## clean TiN(100) surface, reaction WF6 → WF5* + F* at a full inhibitor layer of bis(dimethylamino)dimethylsilane (bound by SiMe2(NMe2)2 → SiC4H12N* + C2H6N*; 1.1 per nm²), 1.78 nm² supercell, gas pressure 10 Pa
transition-state theory on rev-vdW-DF2//r2SCAN+rVV10 results
remark: not checked against measurements; with estimated vibrations
activation energy for reaction out of the adsorbed state from the Arrhenius equation at 400 °C: 0.75 eV
log k (base 10, k in s⁻¹) for the surface reaction from the adsorbed state at 400 °C: 7.7
log10 kr (reverse reaction, kr in s⁻¹) at 400 °C: -0.5
log10 of the reaction probability per surface collision at 400 °C: 0.0

## P21/c monoclinic phase of HfO2 with Mg dopants at 3.12% of cation sites and charge-neutralizing O vacancies at 1.56% of sites, stress-free, Hf31MgO63 SQS supercell, one configuration
r2SCAN+rVV10 results
mean net Bader charge of Mg: 1.77 e
mean net Bader charge of Hf: 2.72 e
mean net Bader charge of O: -1.37 e

## In-Ga-Zn oxide (amorphous, 2:3:1 metal atomic ratio), O atom (bonded to 1 In, 1 Ga and 1 Zn; 2.60 Å from the defect) at interstitial H (charge +1; as a hydroxyl; nearest metals Ga at 2.4 Å, Ga at 2.5 Å, Ga at 2.8 Å, Ga at 2.8 Å and In at 3.2 Å)
HSE06 on r2SCAN geometries results
remark: such values missed their lab check; a learned potential made the glass
oxygen-17 quadrupolar coupling C_Q: 4.39 MHz

## conversion of H2* + F* to HF* + H* over IrSi(011) with Si termination (b the shortest axis, c the longest)
harmonic transition-state theory on optB88-vdW//rev-vdW-DF2 results
remark: the same calculation in rev-vdW-DF2 missed its lab check on barriers
200 °C forward rate constant per site at unit coverages, log10(k/s⁻¹): -6.1
300 °C forward rate constant per site at unit coverages, log10(k/s⁻¹): -3.4
400 °C forward rate constant per site at unit coverages, log10(k/s⁻¹): -1.5
log10 of the reverse rate constant in s⁻¹ at 300 °C, per site at unit coverages: 8.5

## non-crystalline Ga2O3, Ga atom (bonded to 4 O; to 5 O without the defect; 2.31 Å from the defect) at an O vacancy holding one H (charge +1; as H on metal; the missing O was bonded to 4 Ga; nearest metals Ga at 1.8 Å, Ga at 2.1 Å, Ga at 2.2 Å, Ga at 2.3 Å and Ga at 3.4 Å)
LAK on r2SCAN geometries results
remark: such values missed their lab check; a learned potential made the glass
⁷¹Ga C_Q: 19.9 MHz

## (100)-(2×1) Si0.5Ge0.5 with one F on each dimer atom, etch step (*Si)2GeF2 → the surface without it + GeF2(g) (GeF2 leaving; once the site has reacted with 1 F2), reactant-state bonds at one Ge centre: r(Ge–F) = 1.72/1.77 Å, r(Ge–Si) = 2.39/2.40 Å, cell area = 1.22 nm²
r2SCAN+rVV10 results
remark: this method missed its lab check on desorption; one random arrangement of the alloy
reaction energy with the separated products as the final state: 2.54 eV
E_des of the gaseous product: 0.89 eV

## gaseous SnMe3(OCH2CF3), name: trimethyl(2,2,2-trifluoroethoxo)tin
ωB97M-V//ωB97X-D3(BJ) results
remark: not checked against measurements
IP_vert: 9.64 eV
adiabatic ionisation potential (AIP): 8.87 eV

## clean C54-TiSi2(001) slab, C atom (bonded to H, N and C, and to Si of the surface) of intact adsorbed pyrrole, at a coverage of 0.64/nm²
PBEsol ΔSCF on r2SCAN+rVV10 geometries results
remark: not checked against measurements; the thin slab distorts; the surface is metastable, as it has a lower form
core-level C 1s binding-energy shift (relative to C bonded to H, N and C in gaseous pyrrole, after adding the adsorbate-free surface's work function): -1.71 eV

## alpha-aluminum oxide in R-3c, phosphorus dopant on an aluminum site (PAl), N↑ − N↓ equivalent to 0 μB at q = -2 and 1 μB at q = -3
HISS results
remark: one charge is never the lowest (negative U)
mass-weighted structural difference ΔQ = (Σ mi ΔR_i²)^½ between charge states -2 and -3: 2.97 amu^½ Å
maximum atomic displacement between charge states -2 and -3: 0.36 angstrom

## Σ59 (7-13)[11-2] symmetric tilt grain boundary in bcc W
RPBE results
remark: not checked against measurements
work of separation per unit area: 4.35 J/m^2

## monoclinic (P21/c) Hf0.5Zr0.5O2 with La on 6.25% of the cation sites, Ti on 3.12% of the cation sites and compensating vacancies on 1.56% of the O sites, stress-free, one quasi-random Zr15Hf14La2TiO63 cell
r2SCAN results
remark: not checked against measurements
energy referenced to the polar Pca21 structure: -32.8 meV per formula unit

## initially clean m-ZrO2(-111) with substitutional S_O at an areal density of 6.8 nm⁻², 1.33 nm² slab cell
r2SCAN+rVV10 results
remark: from a provisional projection
mean ICOHP of the intact Zr–O back bonds before modification, for surface Zr bonded to 2 S of the added atoms: -4.13 eV
avg. ICOHP (Zr–O back bonds, intact), after modification, surface Zr bound to 2 added S: -4.16 eV

## (0001) face of ruthenium with 25% of its hcp hollows filled by oxygen in a 2×2 superstructure, C atom (bonded to 3 H and Al) of intact adsorbed AlMe3, at a coverage of 0.99/nm²
RPBE ΔSCF on r2SCAN+rVV10 geometries results
remark: its lab check passed, but had no case like this; partly dissociated, with a bond stretched by over 18%; at best metastable, as a reacted form is lower
C 1s core-electron binding energy (CEBE) from EF on a scale anchored to one measured line: 283.46 eV

## bare wurtzite ZnO(10-10), ordered monolayer of the phosphonic acid C7H9O3P (R-PO(OH)2 → RPO3H* + H*, R = benzyl, H* on a surface anion)
r2SCAN+rVV10 on rev-vdW-DF2 geometries results
remark: this kind of calculation missed its lab check; at one density or more, protons moved, so the layer isn't quite the equation's product
energetically most favorable coverage on a per-molecule basis (out of 2.39, 2.98 and 3.98): 2.39 molecules/nm²

## glassy Al2SiO5, one H2O molecule
transition-state theory on PBE0-D3(BJ) on r2SCAN+rVV10 geometries results
remark: not checked against measurements; a learned potential made the glass; for the intact gas, which may also react with the glass; uncertain by an order of magnitude or more; a real film may be far more permeable; in some cells a lower path may be missing, or one of the path's saddles is unconfirmed, so the barrier may be too low
5-cell median of log₁₀ permeability at 200 °C in the dilute limit, with permeability in mol·m/(m²·s·Pa): -26.6
5-cell median of log₁₀ permeability at 400 °C in the dilute limit, with permeability in mol·m/(m²·s·Pa): -23.6
5-cell median of log₁₀ permeability at 900 °C in the dilute limit, with permeability in mol·m/(m²·s·Pa): -20.3

## aluminum–copper neutral-atom pair in isolation, lowest-lying state found, central collision (b = 0), energy in the centre-of-mass frame
scalar-relativistic LDA results
remark: not checked against measurements
distance of closest approach r0 at E = 1 eV: 1.610 angstrom
distance of closest approach r0 at E = 3 eV: 1.522 angstrom
distance of closest approach r0 at E = 10 eV: 1.341 angstrom
distance of closest approach r0 at E = 30 eV: 1.115 angstrom
distance of closest approach r0 at E = 100 eV: 0.874 angstrom
distance of closest approach r0 at E = 300 eV: 0.668 angstrom

## a-SiO2 with a surface OH coverage of 4.1 per nm², reaction Ru(tmm)(CO)3 → Ru(tmm)(CO)2* + CO (Ru(tmm)(CO)3 = tricarbonyl(trimethylenemethane)ruthenium) at a full inhibitor layer of trimethoxy(propyl)silane (bound by Si(nPr)(OMe)3 + H* → SiC5H13O2* + CH4O; 2.8 per nm²), less one molecule per cell,, in-plane cell area 1.45 nm²
rev-vdW-DF2//r2SCAN+rVV10 results
remark: not checked against measurements; one patch of a glass that a learned potential made; the separated products may be too high; the slab has a lower form
reaction energy from the separated reactants to the separated products: 0.84 eV

## the aqueous reaction H8N4Si2 (SMILES N[Si]1(N)N[SiH2]N1) + H3PO4 → Si(NH2)2(NHSiH2NH2)(OP(O)(OH)2), undissociated molecules at 1 mol/L in pure water, no explicit solvent
LC-ωPBE-D3(BJ)/SMD//B3LYP-D4 results
remark: checked against only a few measurements
ΔG_rxn at 25 °C: -133.4 kJ/mol

## the reaction Ni(CH3C(O)CC(CH3)O)* → Ni* + CH3C(O)CC(CH3)O* on Al/Ni-terminated NiAl(110)
r2SCAN+rVV10//rev-vdW-DF2 results
remark: the same calculation in rev-vdW-DF2 missed its lab check; no saddle was found on the path
energy barrier of the proposed pathway from the adsorbed reactant: 0.47 eV

## the gas-phase dissociation MoOCl(OtBu) → MoCl(OtBu) + O
B2GP-PLYP-D3(BJ)//ωB97X-D3(BJ) results
remark: not checked against measurements
bond dissociation energy at 0 K: 6.96 eV

## free-standing brookite TiO2(100) slab with 3 cation layers, Miller indices referred to a 9.2 × 5.4 × 5.1 Å cell, clean surface
r2SCAN+rVV10 results
remark: not checked against measurements
average bond length of 2-fold coordinated O at the surface with the lower vacuum level: 1.83 angstrom
average net charge from Bader partitioning for oxygen bonded to 2 cations at the surface with the lower vacuum energy level: -1.06 e
average bond length of 3-fold coordinated O at the surface with the lower vacuum level: 1.94 angstrom
average net charge from Bader partitioning for oxygen bonded to 3 cations at the surface with the lower vacuum energy level: -1.17 e

## H3PO4-mediated Si–N bond cleavage in the Si(NH2)2F-NHSiH3 cluster model of SiN_x in water, associative alternative to the lowest reaction path identified, at 1 M etchant with 6 more explicit waters
LC-ωPBE-D3(BJ)/SMD//B3LYP-D4 results
remark: this method missed its lab check; ωB97M-V's Si-N barriers are far below those from measured etch rates
free energy of activation ΔG_act (25 °C, max. rise from reactants or any prior minimum): 39.4 kJ/mol

## diamond cubic silicon, interstitial iridium atom (Ir(i)), N↑ − N↓ equivalent to 1 μB at q = 0 and 0 μB at q = -1
HISS + one-dimensional multiphonon theory with HSE06 coupling results
remark: such values missed their lab check badly, and real capture can be far faster
σn(T = 300 K) for direct multiphonon capture of an electron at a defect of charge 0: 1.9e-18 cm²

## amorphous Si3N4 functionalized with NH2 (4.3/nm²) and NH (4.3/nm²), etch step (*N)SiF3 + H2O(g) → *NH + SiF3(OH)(g) (H2O breaking the last Si-N back bond; once the site has reacted with 2 HF; the site also has a dative bond to *NH2), reactant geometry at Si: r(Si–F) = 1.61, 1.61, 1.63 Å and r(Si–N) = 1.73, 2.15 Å, scissile bond 1.73 Å, A_cell = 1.16 nm²
r2SCAN+rVV10 results
remark: one patch of a glass that a learned potential made; one site of one small amorphous model; the surface is metastable, as it has a lower form
transition-state Hirshfeld charge of the reacting oxygen atom: -0.19 e
transition-state Hirshfeld charge of the reacting hydrogen atom: 0.09 e

## wurtzite AlN doped with 33.3% In on the cation sites, film orientation (0001), +1% biaxial strain, single quasi-random Al32In16N48 supercell, mono-domain
r2SCAN+rVV10 results
remark: not checked against measurements
e33: 1.48 C/m²
e31: -0.54 C/m²
e15: -0.33 C/m²
e31,f: -1.02 C/m²

## C in Fd-3m, La on C's site
r2SCAN with HSE06 band edges results
remark: a charge may not be stable; this method missed its lab check
highest stable charge state: 2 e

## SiHI(ads) → SiH(ads) + I(ads) on NiSi(010) (Ni/Si termination, b < a < c)
rev-vdW-DF2 results
remark: not checked against measurements
ΔE of reaction with adsorbates at infinite separation: -0.34 eV

## one H sitting in an O vacancy of amorphous Ga-Zn oxide having Ga:Zn = 2:1, averaged over sites
r2SCAN results
remark: a learned potential made the glass; not checked against measurements; the RPA puts such levels lower in energy; some of its traps are shallow in r2SCAN, and may ionise in a larger cell
Ec − ε(+1/-1): -0.47 eV
energy of the conduction band minimum relative to the (+1/-1) transition level, after any downhill hop at each charge: -0.51 eV

## reaction Cu(hfac)(vtms)* → Cu(CF3C(O)CC(CF3)O)(vtms)* + H* on Al-terminated θ-CuAl2(001) precovered with 5.5 CH3 per nm², 1.83 nm² cell, hfac: hexafluoroacetylacetonate, vtms: vinyltrimethylsilane, SiC5H12
RPBE//rev-vdW-DF2 results
remark: the surface itself rearranges; the layer rearranges into a higher form than its reference, and a lower one may exist
transition-state energy relative to the gas-phase reactant: 3.54 eV
TS energy shift, covered minus clean surface, gas-referenced: 2.62 eV

## reduced-density amorphous InGaZnO4 (ρ = 4.75 g cm⁻³), O atom (bonded to 1 In, 1 Ga and 1 Zn; 3.06 Å from the defect) at interstitial H (charge -1; as a hydroxyl; nearest metals Ga at 2.4 Å, Zn at 2.6 Å, In at 2.6 Å, Ga at 3.0 Å and Ga at 3.1 Å)
HSE06 on r2SCAN geometries results
remark: such values missed their lab check; a learned potential made the glass; metals trap two of the electrons, and in HSE06 such forms are almost never as stable as charge +1; includes a lasting rearrangement of the glass
oxygen-17 quadrupolar coupling C_Q: 4.14 MHz

## amorphous In-Ga-Zn oxide (In:Ga:Zn = 4:2:3), Ga atom (bonded to 4 O; 2.36 Å from the defect) at interstitial H (charge +1; as a hydroxyl; nearest metals Ga at 2.4 Å, In at 2.7 Å, Ga at 2.8 Å, In at 2.8 Å and In at 2.8 Å)
LAK on r2SCAN geometries results
remark: such values missed their lab check; a learned potential made the glass
⁷¹Ga C_Q: -18.2 MHz

## hydrogen-terminated GaN(0001) surface, reaction GeH4(g) + H* → GeH3* + H2(g) (exchange with a surface group; the molecule's H atom bonds to the surface group's H atom, and the rest of the molecule stays on the surface) at a surface Ga atom, three-quarters of the surface atoms H-terminated, A = 1.05 nm² per cell
r2SCAN+rVV10 results
R(H-H) in the transition-state geometry, new bond: 0.79 angstrom
R(Ge-H) in the transition-state geometry, bond broken: 2.49 angstrom
R(Ga-H) in the transition-state geometry, bond broken: 2.06 angstrom
lower bound on the magnitude of the imaginary frequency at the transition state: 208 cm-1